Simulation summary

Co2PdNi5 in R3m was studied in DFT (r2SCAN), where its computed Eg equals 0.00 eV.

Within vdW-DF-cx, ordered TaMo0.5W0.5Ir3Co3 in Imm2 is found to have a computed Eg of 0.00 eV.

ordered ZnS0.4Se0.2Te0.4 in Cm was studied in hybrid DFT (HSE06), where its computed Eg equals 1.95 eV.

InSiO3 in P-31m was studied in hybrid DFT (HSE06), where its computed Eg equals 4.37 eV.